DFT results

Calculations on monoclinic B5P2AsBi2 (C2, no. 5) with DFT (r2SCAN) yield an orientationally averaged electronic relative permittivity εr,∞ of 11.91 and a n_avg (long-wavelength limit, mean over directions) of 3.451.
Calculations on rhombohedral Cs2ScInBr6 (R-3, no. 148) with DFT (LDA) yield an orientationally averaged electronic relative permittivity εr,∞ of 3.967 and a n_avg (long-wavelength limit, mean over directions) of 1.992.
With DFT (r2SCAN), we obtain for β-antimony(III,V) oxide an orientationally averaged electronic relative permittivity εr,∞ of 4.790 and a n_avg (long-wavelength limit, mean over directions) of 2.189. When SbO2 (phase not stated) is measured, the refractive index is 2 (at 589 nm, 298 K).
Calculations on rhombohedral La3BiO6 (R-3, no. 148) with DFT (r2SCAN) yield an orientationally averaged electronic relative permittivity εr,∞ of 4.496, a n_avg (long-wavelength limit, mean over directions) of 2.120 and a ne − no of -0.048.
Calculations on trigonal In3Ga5P8 (P3m1, no. 156) with DFT (PBEsol) (remark: doubtful) yield an orientationally averaged electronic relative permittivity εr,∞ of 10.71, a directionally averaged lattice thermal conductivity κL at 300 K of 29.53 W m⁻¹ K⁻¹, a κ_lat ⊥ c at 300 K of 34.36 W m⁻¹ K⁻¹, a lattice thermal conductivity in the c direction at 300 K of 19.86 W m⁻¹ K⁻¹, an average lattice thermal conductivity of the isotopically pure crystal at 300 K of 30.45 W m⁻¹ K⁻¹ and a n_avg (long-wavelength limit, mean over directions) of 3.272.
With r2SCAN+D3(BJ)-ATM, we obtain for orthorhombic K2Li2SnTe4 (Fmm2, no. 42) (+2.4% (001) biaxial strain) an orientationally averaged electronic relative permittivity εr,∞ of 5.556 and a n_avg (long-wavelength limit, mean over directions) of 2.357.
With DFT (PBEsol), we obtain for triclinic BaBTe3 (P1, no. 1) (remark: doubtful) an orientationally averaged electronic relative permittivity εr,∞ of 8.606 and a n_avg (long-wavelength limit, mean over directions) of 2.933.
Calculations on monoclinic Zn2Ge2P3Sb (C2, no. 5) with DFT (PBEsol) (remark: doubtful) yield an orientationally averaged electronic relative permittivity εr,∞ of 15.07 and a n_avg (long-wavelength limit, mean over directions) of 3.881.